Calculated properties

At the PBEsol ΔSCF on r²SCAN+rVV10 geometries level, a surface Cu atom (bonded to H and 8 Cu, and to Si of the adsorbate; 0.1 Å above the adsorbate-free surface's top heavy atom; one of 2 alike) beside the adsorbed product of the step SiH2Cl2 → SiH2Cl* + Cl* on pristine copper (100) substrate (θ = 0.99 nm⁻²) (remark: its lab check passed, but had no case like this; the product may have lower forms) shows an EB(Cu 2p3/2) (EF = 0, calibrated to one experimental line) of 933.05 eV and a ΔEB(Cu 2p3/2) relative to the substrate line of 0.24 eV.